Simulation summary

- monoclinic CuV2N2O10 (P2_1/c, No. 14): PBE+U magnetic moment 0.0 μ_B/atom
- thortveitite-type In2Si2O7: mBJ (remark: doubtful) harmonic mean of the directional hole effective masses 2.916 mₑ
- orthorhombic AlIn2GaAs2Bi2 (Pmm2, No. 25): DFT (PBEsol) density 6.226 g cm⁻³, mean nearest-neighbor separation 2.609 angstrom, a-axis length 4.335 angstrom, b-axis lattice constant 8.802 angstrom, length of lattice vector c 6.249 angstrom, mean bond length between the Bi site and its 4 nearest neighbours 2.779 angstrom
- monoclinic HfTiO4 (Pc, No. 7), [010] axis strained by +3.6%, remaining dimensions unchanged: DFT (PBEsol) calculated minimum vertical band gap 2.792 eV
- hexagonal MoSeTe (P-6m2, No. 187), +2.25% [1-100] uniaxial strain: DFT (r2SCAN) calculated minimum vertical band gap 0.602 eV
- rhombohedral AgBiAsI (R3m, No. 160): DFT (LDA) (remark: doubtful) c44 11.30 GPa, Hill-averaged Poisson ratio 0.382, longitudinal wave speed cL in a polycrystal 2.872 km s⁻¹, transverse acoustic velocity vT in polycrystalline form 1.255 km s⁻¹, θD from elastic constants 141.0 K
- tetragonal Li4Na2HgPb (P4/mmm, No. 123): DFT (PBEsol) a-axis length 4.971 angstrom, length of lattice vector c 6.686 angstrom, density 4.839 g cm⁻³, mean nearest-neighbor separation 2.986 angstrom, shortest Pb nearest-neighbour distance 2.976 angstrom, distance from lead to the furthest atom in its first coordination sphere 3.515 angstrom
- orthorhombic CuTaO3 (Cmcm, No. 63): DFT (PBE) (remark: doubtful) harmonic mean of the directional hole effective masses 1.533 mₑ